We ran r2SCAN on La$_3$TiAlS$_7$ (space group P6$_3$, #173) and found that its density of states within about 0.4 eV of the Fermi energy is 0.221 states/eV per atom, its electron spin polarization in an energy window around E$_F$ is 96.29 % and its maximum site-projected spin moment is 1.312 μ_B.
We ran r2SCAN+SOC on the neutral point defect Ru$_{Ir}$ in SrRuIrGa$_2$ (space group I$\bar{4}$m2, #119) (supercell of 25 atoms) and found that its density of states within about 0.4 eV of the Fermi energy is 0.789 states/eV per atom.
We ran PBEsol on the point defect Zn$_{Ni}$ (site 3 of 5) in Ni$_{12}$Sn$_3$Bi (space group P4/mmm, #123) (x_Zn = 8.33%) and found that its density of states within about 0.4 eV of the Fermi energy is 0.692 states/eV per atom.
When the point defect Co$_{Cu}$ (site 3 of 4) in AgCu$_4$ (space group P4/nmm, #129) (x_Co = 6.25%) is calculated with r2SCAN, the density of states within about 0.4 eV of the Fermi energy is 0.305 states/eV per atom, the electron spin polarization in an energy window around E$_F$ is -5.58 %, the total magnetic moment per cell is 1.88 μ_B and the maximum site-projected spin moment is 1.932 μ_B.
We ran r2SCAN+D3(BJ) on ordered HfTaSe$_{3.5}$Te$_{0.5}$ (space group Pm, #6) and found that its density of states within about 0.4 eV of the Fermi energy is 0.359 states/eV per atom.
We ran r2SCAN on Ca$_3$Cu$_3$Zn$_8$ (space group C2/m, #12) and found that its density of states within about 0.4 eV of the Fermi energy is 0.399 states/eV per atom.
We ran v2-sregTM on the neutral point defect V$_{Sr}$ (site 2 of 3) in Ba$_2$Sr$_8$Mg (space group P4/mmm, #123) (supercell of 33 atoms) and found that its density of states within about 0.4 eV of the Fermi energy is 1.563 states/eV per atom.
When the point defect Ag$_{Ni}$ (site 1 of 4) in FeNi$_7$ (space group P$\bar{6}$m2, #187) (x_Ag = 14.3%) is calculated with WC, the density of states within about 0.4 eV of the Fermi energy is 1.366 states/eV per atom, the electron spin polarization in an energy window around E$_F$ is -63.47 %, the total magnetic moment per cell is 6.271 μ_B and the maximum site-projected spin moment is 2.510 μ_B.
We ran HSE06 on the neutral point defect Zn$_{Pt}$ (5-fold site) in Ba$_2$Pt$_3$ZnSi$_4$ (space group P$\bar{4}$m2, #115) (supercell of 30 atoms) and found that its density of states within about 0.4 eV of the Fermi energy is 0.356 states/eV per atom.
We ran HISS on the point defect Zr$_{Hf}$ (site 3 of 3) in Hf$_5$TaC$_4$N$_2$ (space group P$\bar{3}$m1, #164) (on 1 of 15 sublattice sites) and found that its density of states within about 0.4 eV of the Fermi energy is 0.144 states/eV per atom.
We ran r2SCAN on the point defect Ag$_{Rh}$ (6-fold site) in Yb$_4$Rh$_7$Sb$_6$ (space group Im$\bar{3}$m, #229) (on 1 of 14 sublattice sites) (remark: doubtful) and found that its density of states within about 0.4 eV of the Fermi energy is 3.833 states/eV per atom.
When SrLa$_2$Mg$_3$Pd$_6$Hg$_3$ (space group F222, #22) is calculated with PBEsol, the density of states within about 0.4 eV of the Fermi energy is 0.485 states/eV per atom and the ΔH$_{mix}$ relative to SrMgPd$_2$Hg (I$\bar{4}$m2) and LaMgPd$_2$Hg (I$\bar{4}$m2) is 4.239 meV/atom.
We ran HSE06 on the point defect Li$_{Mg}$ (next to 1 Cu, 9 Mg and 2 Y) in Mg$_{11}$YCu (space group C2/m, #12) (x_Li = 4.55%) and found that its density of states within about 0.4 eV of the Fermi energy is 0.382 states/eV per atom.
We ran r2SCAN on the neutral point defect Ga$_{Mg}$ in Ca$_2$Mg$_3$Ga (space group R$\bar{3}$m, #166) (supercell of 24 atoms) and found that its density of states within about 0.4 eV of the Fermi energy is 0.536 states/eV per atom.
When Zn substituting for Fe in ScCoFeGe2 (space group I-4m2) (1 in 5) is calculated with HSE06, the density of states within about 0.4 eV of the Fermi energy is 0.363 states/eV per atom.
When Ti$_3$Sn (space group Pm$\bar{3}$m, #221) is calculated with LDA, the density of states within about 0.4 eV of the Fermi energy is 1.531 states/eV per atom.